Simulation summary

According to DFT (PBEsol), SnGe5Se3TeS2 (space group Cm) has an energy relative to the composition-weighted average of SnGe5Se3Te3 and SnGe5Se3S3 in their Cm forms of 5.737 meV/atom.